{"formula": "Fr2PdH6", "sg": "Fm-3m, #225", "case": "neutral H interstitial, 36-atom supercell", "xc": "DFT-r2SCAN", "net spin magnetisation per cell [Bohr magnetons]": 1}